rev-vdW-DF2 gives the band of the torsion of OH bonded to Hf (one mode per cell) at the reacting site before the step Hf-O-H* + AlMe3 → Hf-O-AlMe2* + CH4 (earlier: HfCl4 binds at O-H and loses Cl as HCl, then H2O replaces the grafted group's Cl with OH, releasing HCl (three times)) on OH-terminated α-cristobalite SiO₂(101) with 4.9 single Si-OH groups per nm² (in-plane cell area of 1.6 nm²) (remark: not checked against measurements; less sure, as it couples to atoms that were held) an out-of-plane IR intensity per cell of 18 km/mol.
GGA-PBEsol predicts that the band of the bend of CH bonded to C and Si (the higher in wavenumber of 2 such; one mode per cell) at the reacting site after the step C2H2(g) → C2H2* (at the two atoms of one dimer (bare Si and bare Si)) on otherwise H-covered Si(001)-2×1 (2.4 nm² cell) (remark: not checked against measurements; the product may have lower forms; rough, from few k-points) has an IR intensity per cell summed over both in-plane directions of 11 km/mol.
GGA-PBEsol gives the band of the Si-N stretch of NH2 bonded to Hf and Si (mixed with the Si-N stretch of NH bonded to Hf and Si; symmetric Si-N stretch of N bonded to Hf and two Si; the higher in wavenumber of 2 such; 2 modes per cell) at the reacting site after the step N-H* + N-HfCl3* → (N)2HfCl2* + HCl (earlier: HfCl4 binds at N-H and loses Cl as HCl) on (0001)-oriented β-Si₃N₄ with 6.0 NH₂ and 6.0 NH surface species per nm² (in-plane cell area of 1.5 nm²) (remark: not checked against measurements; another conformer than in r2SCAN+rVV10; the product may have lower forms) an out-of-plane IR intensity per cell of 38 km/mol.